* RhCuAgZn (F-43m): r2SCAN meta-GGA reflectance (450 nm) 51 %, reflectance (550 nm) 50 %, reflectance (633 nm) 57 %, reflectance (650 nm) 58 %